DFT results

When Mg-Hf co-doped h-BN-like AlN (8.33% Mg, 8.33% Hf of cation sites), constrained to be planar (film constrained in plane to the (0001) net of the wurtzite phase, equibiaxial strain -3%, alloy modeled by one Al40Mg4Hf4N48 SQS) is calculated with r2SCAN+rVV10 (remark: not checked against measurements), the unit-cell edge length a is 3.076 Å and the c-axis lattice constant is 4.683 Å.

When tetragonal P42/nmc HfO2 with Y and V substituting 9.38% and 9.38% of the cations, respectively (cell and ions relaxed to zero stress, single Hf26Y3V3O64 SQS cell) is calculated with r2SCAN+rVV10 (remark: the tetragonal cell is distorted, and is tetragonal only on average; the cell is held, and may deform if free), the average transverse effective charge Z*T of Y is 4.05 e, the average transverse effective charge Z*T of Hf is 5.30 e, the average transverse effective charge Z*T of V is 4.93 e and the average transverse effective charge Z*T of O is -2.58 e.

When CH3CH(CH3)NCCH3 adsorbed on the NiSi (010) facet terminated by nickel and silicon (b axis shortest, c axis longest) is calculated with r2SCAN+rVV10//rev-vdW-DF2 (remark: the same calculation in rev-vdW-DF2 missed its lab check), the E_f [CH4(g)/NH3(g)/H2(g) reference] is 3.07 eV.

When the reaction Si-O-H* + GaMe3 → Si-O-GaMe2* + CH4 (next cycle's ligand exchange; following O-H* + SiCl4 → O-SiCl3* + HCl and then O-SiCl3* + H2O → O-SiCl2(OH)* + HCl and then O-SiCl2(OH)* + H2O → O-SiCl(OH)2* + HCl and then O-SiCl(OH)2* + H2O → O-Si(OH)3* + HCl; the grafted Si is bonded to one O of the surface) on α-cristobalite SiO2(101) surface with 4.9 single silanol groups/nm² (simulation cell of area 1.63 nm²) is calculated with HSE06-D3(BJ)//r2SCAN+rVV10 with a ωB97M-V cluster correction (remark: r2SCAN+rVV10 missed its lab check on barriers), the reaction barrier with respect to the adsorbed initial state is 0.92 eV, the ETS relative to the separated reactants is 0.05 eV, the reverse activation barrier Ea,r with respect to the adsorbed products is 1.65 eV and the overall barrier Eb (biggest climb from any state to a downstream state, up to and including desorption) is 0.92 eV.

We ran harmonic transition-state theory on r2SCAN+rVV10//rev-vdW-DF2 on the reaction Me-amd* → CH3NC(CH3)NCH2* + H* on Ru(10-15) precovered with 17.7 Si per nm² (1.35 nm² cell, Me-amd: N,N'-dimethylacetamidinate) (remark: the same calculation in rev-vdW-DF2 missed its lab check on clean surfaces' barriers; an adsorbed state may be short-lived; the surface itself rearranges; the layer rearranges into a lower form than its reference; the layer is metastable; a lower path, on which other bonds change too, may exist) and found that its log10 of the backward rate constant in site⁻¹ s⁻¹ at 300 °C and unit coverages is -4.5.

We ran r2SCAN with semicore states on an O atom (bonded to 3 Ga at 1.84 to 2.04 Å) in amorphous Ga2O3 (pristine, quenched model 5) (remark: such values missed their lab check; a learned potential made the glass) and found that its C_Q(¹⁷O) is 5.66 MHz.

We ran r2SCAN with HSE06 band edges on Pt on Hf's site in HfZrO4 (P-1) (an ordered alloy) and found that its E_ZPL (electron capture, initial charge -1) is 2.84 eV, its lattice relaxation energy for electron capture by the -1 charge state is 2.40 eV, its average phonon energy ⟨ħω⟩ for electron trapping at a defect of charge -1 is 29 meV and its classical energy barrier to non-radiative electron capture by the defect in charge state -1 is 0.02 eV.

We ran DFT-r2SCAN on Ir interstitial migration in tantalum metal (Im-3m, No. 229) and found that its Bader charge on Ir in the most stable configuration is -1.99 e, its m_Ir, lowest-energy state is 0 μ_B, its ΔV_rel (ground state) is 24.2 Å³ and its nearest iridium-tantalum separation in the lowest-energy state is 2.35 Å.

When the reaction Si-H* + Ti(OMe)4 → Si-Ti(OMe)3* + MeOH (ligand exchange on a hydrogen-ended surface) on Si(100)-(2×1) with a monolayer of hydrogen (one H on every dimerized Si) (simulation cell of area 1.18 nm²) is calculated with HSE06-D3(BJ)//r2SCAN+rVV10 (remark: not checked against measurements), the reaction barrier with respect to the adsorbed initial state is 1.12 eV, the ETS relative to the separated reactants is 0.49 eV, the reverse activation barrier Ea,r with respect to the adsorbed products is 0.70 eV and the overall barrier Eb (biggest climb from any state to a downstream state, up to and including desorption) is 1.12 eV.

When one O atom on free-standing monolayer h-BN with a single B vacancy whose 3 rim atoms are replaced by O (where it lands) is calculated with r2SCAN+rVV10, the distance d from the membrane midplane is 1.39 Å, the q_Bader(O) is -0.88 e, the μ_O (PAW sphere) is 0.00 μ_B, the minimum O(guest)–B(sheet) distance is 1.43 Å, the minimum O(guest)–N(sheet) distance is 1.51 Å and the largest sheet-atom displacement is 0.72 Å.

We ran r2SCAN with HSE06 band edges on substitutional Nb on the Si site in silicon carbodiimide nitride (Aea2, No. 41) (remark: the carriers may be the host's own; a charge may not be stable; a further charge may be stable; this method missed its lab check) and found that its lowest stable defect charge state is -2 e.

When As on Si's site next to vanadium (V, which isn't a vacancy) on Si's site in 4H-SiC (P63mc) (4H polytype, charge +1, spin 1/2, on the hexagonal site of Si and the quasi-cubic site of Si, about Cs symmetry, nucleus: C with 3 Si at 1.86 to 1.89 Å and 1 V at 1.94 Å, 1.94 Å from the atom with the most spin, mean of 2 alike) is calculated with r2SCAN on HSE06 geometries (remark: in a test radical the isotropic part was over 25% off the all-electron value), the ¹³C isotropic hyperfine parameter a_iso is -16.8 MHz and the axial component b of the carbon-13 hyperfine tensor (A∥ = a + 2b) is 1.02 MHz.

When Al on Si's site next to Al on Si's site in ZrSiO4 (I41/amd) (charge -1, spin 1/2, about Cs symmetry, nucleus: Zr with 8 O at 2.11 to 2.34 Å, 2.34 Å from the atom with the most spin) is calculated with PBEsol on HSE06 geometries (remark: this charge is never the stable one), the e²qQ/h (⁹¹Zr) is -13.9 MHz and the Voronoi spin population of the atom is -0.008 electrons.

When an ordered monolayer of the phosphonic acid C6H2F5O3P (R-PO(OH)2 → RPO3H* + H*, R = pentafluorophenyl, H* on a surface anion) on bare (0001) surface of α-Al2O3 (packing density 2.56 molecules/nm², 1 per supercell) is calculated with rev-vdW-DF2 (remark: protons moved, so the layer isn't quite the equation's product; includes a rearrangement of the surface), the average number of bonds formed with the substrate is 3 per molecule and the mean molecule–substrate oxygen–aluminum bond distance is 1.82 Å.

When a N–vacancy defect pair (N_{O}–v_{O}) in rutile germanium oxide (P4_2/mnm, No. 136) (charge +1, nearly C2v symmetry, local vibrational mode: the only one) is calculated with DFT-r2SCAN (remark: its lab check passed, but had no case like this), the harmonic frequency is 938 cm^-1 and the harmonic frequency ω with nitrogen-15 substituted for the defect's nitrogen-14 atom is 911 cm^-1.

We ran LAK on r2SCAN geometries on a Zn atom (bonded to 5 O; 3.56 Å from the defect) at interstitial H (charge +1; as a hydroxyl; nearest metals Ga at 2.5 Å, In at 2.6 Å, In at 2.8 Å, In at 3.1 Å and In at 3.3 Å) in amorphous 3:2:1 indium-gallium-zinc oxide (remark: such values missed their lab check; a learned potential made the glass) and found that its ⁶⁷Zn quadrupolar coupling constant C_Q is -6.9 MHz.